{"formula": "Ir6MnV3", "sg": "P2_1/m", "xc": "r²SCAN", "states at the Fermi level per eV per atom of its element (V 3d)": 0.78, "states at the Fermi level per eV per atom of its element (Mn 3d)": 0.43, "states at the Fermi level per eV per atom of its element (Ir 5d)": 0.36}
{"formula": "Pt4BiTe8", "sg": "R-3m", "xc": "r2SCAN+rVV10", "states at the Fermi level per eV per atom of its element (Bi 6s)": 0.034, "states at the Fermi level per eV per atom of its element (Bi 6p)": 0.87, "states at the Fermi level per eV per atom of its element (Pt 5d)": 0.28, "states at the Fermi level per eV per atom of its element (Te 5s)": 0.035, "states at the Fermi level per eV per atom of its element (Te 5p)": 0.27}
{"formula": "Ta2CoS5", "sg": "Cmcm", "xc": "r2SCAN+rVV10", "states at the Fermi level per eV per atom of its element (Co 3d)": 0.60, "states at the Fermi level per eV per atom of its element (Ta 5d)": 0.078, "states at the Fermi level per eV per atom of its element (S 3p)": 0.052}
{"formula": "PdCuAg2", "sg": "P4/mmm", "xc": "r²SCAN", "states at the Fermi level per eV per atom of its element (Pd 4d)": 0.20, "states at the Fermi level per eV per atom of its element (Cu 3d)": 0.17, "states at the Fermi level per eV per atom of its element (Ag 4d)": 0.061}